Task: estimate the r2SCAN+rVV10 result for Cs2PdAt6 (I4/mmm).
Answer: D_calc 6.97 g/cm3 and signed distance to the hull of all other phases (positive above) -2 meV/atom

Q: What does r2SCAN give for CsLaF4 (P4/mmm)?
A: The D_calc is 4.88 g/cm3, the signed distance to the hull of all other phases (positive above) is 23 meV/atom and the E_coh is 5.32 eV per atom.

Q: What does r2SCAN give for Li2SrSiS4 (I-42m)?
A: The D_calc is 2.61 g/cm3, the signed distance to the hull of all other phases (positive above) is -25 meV/atom and the E_coh is 4.26 eV per atom.
Measurements on it find a density of 2.661 g/cm³ (tetragonal, X-ray density).

Q: What does r2SCAN give for MgZr3P4 (Pm-3m)?
A: The D_calc is 4.69 g/cm3, the signed distance to the hull of all other phases (positive above) is 33 meV/atom, the E_coh is 5.35 eV per atom and the density of states at the Fermi energy is 0.29 per eV per atom.

Q: What does r2SCAN+rVV10 give for HfBeB (P-6m2)?
A: The D_calc is 9.82 g/cm3, the E_coh is 6.29 eV per atom and the density of states at the Fermi energy is 0.299 per eV per atom.

Task: estimate the r2SCAN+rVV10 result for Hg2BOF3 (Pm).
Answer: D_calc 6.74 g/cm3 and E_coh 3.89 eV per atom

Task: estimate the r2SCAN result for CuBeSe2 (P-4m2).
Answer: D_calc 5.15 g/cm3, signed distance to the hull of all other phases (positive above) 43 meV/atom, E_coh 3.71 eV per atom and density of states at the Fermi energy 0.54 per eV per atom

Q: What does r2SCAN+D4 give for Hg3Sb2F12 (C2)?
A: The D_calc is 5.72 g/cm3 and the signed distance to the hull of all other phases (positive above) is 55 meV/atom.

Task: estimate the r2SCAN+rVV10 result for Na2(NO3)Cl (P2/c).
Answer: D_calc 2.28 g/cm3 and E_coh 3.75 eV per atom

Q: What does r2SCAN give for K4OBr2 (I4/mmm)?
A: The D_calc is 2.51 g/cm3 and the signed distance to the hull of all other phases (positive above) is -2 meV/atom.

Task: estimate the PBE result for CsRbAu2Cd (Imm2).
Answer: D_calc 7.08 g/cm3, signed distance to the hull of all other phases (positive above) 20 meV/atom, E_coh 1.90 eV per atom and density of states at the Fermi energy 0.43 per eV per atom

Task: estimate the r2SCAN result for NaBaP (P-62m).
Answer: D_calc 3.72 g/cm3, signed distance to the hull of all other phases (positive above) -72 meV/atom and E_coh 3.15 eV per atom

Q: What does r2SCAN give for GdOsH6 (R3m)?
A: The D_calc is 6.81 g/cm3, the signed distance to the hull of all other phases (positive above) is 170 meV/atom and the E_coh is 3.52 eV per atom.

Task: estimate the r2SCAN result for HgNbS2 (P-6m2).
Answer: D_calc 6.72 g/cm3, signed distance to the hull of all other phases (positive above) 31 meV/atom, E_coh 4.11 eV per atom and density of states at the Fermi energy 0.52 per eV per atom

Task: estimate the r2SCAN result for RbNbO3 (R3m).
Answer: D_calc 5.48 g/cm3, signed distance to the hull of all other phases (positive above) 28 meV/atom and E_coh 5.84 eV per atom

Q: What does r2SCAN give for γ-Ge3N4 (Fd-3m)?
A: The D_calc is 6.56 g/cm3, the signed distance to the hull of all other phases (positive above) is 108 meV/atom and the E_coh is 4.46 eV per atom.
When it is measured, the density is 6.57 g/cm³ (γ, spinel).

Task: estimate the r2SCAN+rVV10 result for K3Sn2GeSb3 (P3m1).
Answer: D_calc 4.23 g/cm3, signed distance to the hull of all other phases (positive above) 23 meV/atom and E_coh 2.85 eV per atom

Task: estimate the r2SCAN+rVV10 result for alpha-ThSi2-type LaGe2 (I41/amd).
Answer: D_calc 6.61 g/cm3, signed distance to the hull of all other phases (positive above) 10 meV/atom, E_coh 4.89 eV per atom and density of states at the Fermi energy 0.39 per eV per atom
As measured, it has a density of 7.059 g/cm³ (α-ThSi2 type, pycnometric).

Q: What does r2SCAN+rVV10 give for Rb4P21I (Cmcm)?
A: The D_calc is 2.61 g/cm3, the signed distance to the hull of all other phases (positive above) is -15 meV/atom and the E_coh is 3.41 eV per atom.

Task: estimate the r2SCAN+rVV10 result for SnBrF (Pna21).
Answer: D_calc 5.17 g/cm3 and E_coh 3.59 eV per atom

Q: What does r2SCAN+rVV10 give for SrSnSeS (Pmm2)?
A: The D_calc is 4.70 g/cm3, the signed distance to the hull of all other phases (positive above) is 59 meV/atom and the E_coh is 4.20 eV per atom.

Task: estimate the r2SCAN+rVV10 result for Rb2NaAu3Sb2 (R-3m).
Answer: D_calc 6.94 g/cm3, signed distance to the hull of all other phases (positive above) 91 meV/atom and E_coh 2.87 eV per atom

Q: What does r2SCAN give for K4TaSe4F (P-43m)?
A: The D_calc is 3.39 g/cm3, the signed distance to the hull of all other phases (positive above) is 35 meV/atom and the E_coh is 3.85 eV per atom.

Q: What does r2SCAN give for BaPtIn2 (Cmcm)?
A: The D_calc is 8.61 g/cm3, the signed distance to the hull of all other phases (positive above) is -40 meV/atom, the E_coh is 3.91 eV per atom and the density of states at the Fermi energy is 0.41 per eV per atom.